Simulation summary

With r2SCAN molecular dynamics, we obtain for the recoil ejection of N from the surface of β-Si3N4(0001) with 6.0 NH2 and 6.0 NH per nm² (kick along the outward normal to the N atom, which has 3 N-Si bonds to the surface and lies 2.10 Å below the highest atom, 1.50 nm² cell at 0 K) (remark: not checked against measurements) an outward translational energy of desorbed NH (estimated, 13.11 eV recoil) of 0.14 eV, an estimated outward kinetic energy E_k retained by the nitrogen atom after ejection by a recoil of 13.83 eV of 0.39 eV and an estimated outward kinetic energy E_k retained by the nitrogen atom after ejection by a recoil of 16.51 eV of 3.58 eV.